DFT results

Within r2SCAN+rVV10 with independent particles and HSE06's gap, at 589 nm, F4O5Tc2 (P-1, #2) is found to have a birefringence at 589 nm (if below the direct band gap) of 0.397 and a real part of the refractive index at 589 nm (provided the direct gap exceeds the photon energy) of 2.35.

SrHgI (P4/nmm) was studied in r2SCAN+rVV10, where its magnetic moment equals 0.00 μB/atom.

ordered Na1.75Li0.25O (R3m, #160) was studied in DFT-r2SCAN, where its volume per atom equals 13.3 Å³ per atom.

Cu3In (Fm-3m, #225) was studied in r2SCAN, harmonic, where its minimum optical phonon frequency at q = 0 (r2SCAN, imaginary given as negative) equals 136 1/cm, its ω_max(Γ) (r2SCAN, no LO-TO splitting) equals 196 1/cm, its r2SCAN frequency of the softest cell-doubling mode (imaginary shown as negative) equals -36 1/cm, its r2SCAN most negative phonon frequency (0 if no imaginary modes) equals -36 1/cm and its ω_max (r2SCAN) equals 215 1/cm.